At the r2SCAN+rVV10 shifted to the HSE06 gap level, Cs3US4 (No. 13) shows a refractive index at long wavelengths of 2.08, an electronic permittivity of 4.34, a refractive index at 589 nm of 2.21, a birefringence at long wavelengths of 0.075, a birefringence at 589 nm of 0.114 and an onset of direct absorption at 1 per μm of 2.92 eV.

At the r2SCAN shifted to the HSE06 gap level, NaNbF6 (R-3) shows a refractive index at long wavelengths of 1.43, an electronic permittivity of 2.05, a refractive index at 589 nm of 1.44, a birefringence at long wavelengths of 0.000, a birefringence at 589 nm of 0.000 and a Abbe number of 53.

According to r2SCAN+rVV10 shifted to the HSE06 gap, CsLiTlCl3 (No. 11) has a refractive index at long wavelengths of 1.70, an electronic permittivity of 2.90, a refractive index at 589 nm of 1.74, a birefringence at long wavelengths of 0.029, a birefringence at 589 nm of 0.034 and a Abbe number of 30.

According to r2SCAN+rVV10 shifted to the HSE06 gap, PbGa2Br8 (No. 12) has a refractive index at long wavelengths of 1.92, an electronic permittivity of 3.68, a refractive index at 589 nm of 1.98, a birefringence at long wavelengths of 0.097, a birefringence at 589 nm of 0.110 and a Abbe number of 22.

According to r2SCAN+rVV10 shifted to the HSE06 gap, NaPb2LaS4 (I4/mmm) has a refractive index at long wavelengths of 3.01, an electronic permittivity of 9.08, a refractive index at 589 nm of 3.60, a birefringence at long wavelengths of 0.043, a birefringence at 589 nm of 0.046 and an onset of direct absorption at 1 per μm of 1.51 eV.

At the r2SCAN shifted to the HSE06 gap level, AgCu(BF4)2 (No. 164) shows a refractive index at long wavelengths of 1.41, an electronic permittivity of 1.99, a refractive index at 589 nm of 1.42, a birefringence at long wavelengths of 0.002, a birefringence at 589 nm of 0.002 and a Abbe number of 76.

According to r2SCAN shifted to the HSE06 gap, KSr2IO6 (No. 14) has a refractive index at long wavelengths of 1.75, an electronic permittivity of 3.08, a refractive index at 589 nm of 1.78, a birefringence at long wavelengths of 0.018, a birefringence at 589 nm of 0.019 and a Abbe number of 51.

According to r2SCAN shifted to the HSE06 gap, Li2CeMgSe4 (P2/m) has a refractive index at long wavelengths of 2.66, an electronic permittivity of 7.07, a refractive index at 589 nm of 3.23, a birefringence at long wavelengths of 0.206, a birefringence at 589 nm of 0.465 and an onset of direct absorption at 1 per μm of 1.84 eV.

At the r2SCAN+rVV10 shifted to the HSE06 gap level, LiTbTe2 (No. 164) shows a refractive index at long wavelengths of 2.85, an electronic permittivity of 8.10, a refractive index at 589 nm of 3.43, a birefringence at long wavelengths of 0.116, a birefringence at 589 nm of 0.311 and an onset of direct absorption at 1 per μm of 2.30 eV.

At the r2SCAN shifted to the HSE06 gap + SOC level, GaIrS (No. 31) shows a refractive index at long wavelengths of 3.95, an electronic permittivity of 15.6, a refractive index at 589 nm of 4.58, a birefringence at long wavelengths of 0.368, a birefringence at 589 nm of 0.186 and an onset of direct absorption at 1 per μm of 1.31 eV.

According to r2SCAN+rVV10 shifted to the HSE06 gap, Fr2BiInI6 (Fm-3m) has a refractive index at long wavelengths of 3.13, an electronic permittivity of 9.78, a refractive index at 589 nm of 2.61, an onset of direct absorption at 1 per μm of 0.52 eV, a theoretical onset above band gap of 0.08 eV and an onset of direct absorption at 10 per μm of 1.31 eV.

At the r2SCAN shifted to the HSE06 gap level, MnGa2S4 (Pm) shows a refractive index at long wavelengths of 2.34, an electronic permittivity of 5.46, a refractive index at 589 nm of 2.46, a birefringence at long wavelengths of 0.040, a birefringence at 589 nm of 0.035 and an onset of direct absorption at 1 per μm of 3.12 eV.

According to r2SCAN+U shifted to the HSE06 gap, Fe3V(PO4)4 (No. 6) has a refractive index at long wavelengths of 1.85, an electronic permittivity of 3.43, a refractive index at 589 nm of 1.93, a birefringence at long wavelengths of 0.057, a birefringence at 589 nm of 0.042 and an onset of direct absorption at 1 per μm of 2.49 eV.

At the r2SCAN shifted to the HSE06 gap level, Li3Pm2TmSe6 (No. 12) shows a refractive index at long wavelengths of 2.48, an electronic permittivity of 6.16, a refractive index at 589 nm of 2.67, a birefringence at long wavelengths of 0.114, a birefringence at 589 nm of 0.154 and an onset of direct absorption at 1 per μm of 3.32 eV.

According to r2SCAN+rVV10 shifted to the HSE06 gap, VC10O6N3H8 (No. 5) has a refractive index at long wavelengths of 1.85, an electronic permittivity of 3.42, a refractive index at 589 nm of 1.90, a birefringence at long wavelengths of 0.280, a birefringence at 589 nm of 0.312 and a Abbe number of 22.

According to r2SCAN+U shifted to the HSE06 gap, BiCoIrO6 (P42nm) has a refractive index at long wavelengths of 3.52, an electronic permittivity of 12.4, a refractive index at 589 nm of 3.18, a birefringence at long wavelengths of 0.684, a birefringence at 589 nm of 0.873 and an onset of direct absorption at 1 per μm of 1.07 eV.